With r2SCAN+rVV10, we obtain for cubic ZrO2 (111) deposited on Ba4Ta2O9 (0001) a work of separation (WoS) of 0.235 J/m^2, a minimum distance across the interface d_min of 3.19 Å and an interface dipole Δ of -0.00943 eV. With r2SCAN+rVV10, we obtain for LaSeF (10-14) deposited on Cu2CdSiTe4 (001) a work of separation (WoS) of 0.491 J/m^2, a minimum distance across the interface d_min of 2.31 Å and an interface dipole Δ of -0.243 eV. Calculations on RbF (100) deposited on Sb2S3 (100) with r2SCAN+rVV10 yield a work of separation (WoS) of 0.204 J/m^2, a minimum distance across the interface d_min of 2.22 Å and an interface dipole Δ of -1.21 eV. Calculations on Ni2Si (101) deposited on hexagonal BN (0001) with r2SCAN+rVV10 (remark: this method failed a lab check: work of separation) yield a work of separation (WoS) of 0.513 J/m^2. With r2SCAN+rVV10, we obtain for PrH2 (110) deposited on InGaN2 (100) [wurtzite (11-20)] (remark: this method failed a lab check: work of separation) a work of separation (WoS) of 1.43 J/m^2. With r2SCAN+rVV10, we obtain for Fm-3m Cs2ZrCl6(100) on Pbcn BiVO4(010) a work of separation (WoS) of 0.223 J/m^2, a minimum distance across the interface d_min of 3.07 Å and an interface dipole Δ of -0.686 eV. With r2SCAN+rVV10, we obtain for SrZn2P2 (0001) deposited on tetragonal HfO2 (101) a work of separation (WoS) of 0.834 J/m^2, a minimum distance across the interface d_min of 2.00 Å and an interface dipole Δ of 0.259 eV. Calculations on cubic CdS (110) deposited on RbTmS2 (10-14) with r2SCAN+rVV10 yield a work of separation (WoS) of 0.661 J/m^2, a minimum distance across the interface d_min of 2.59 Å and an interface dipole Δ of 1.58 eV.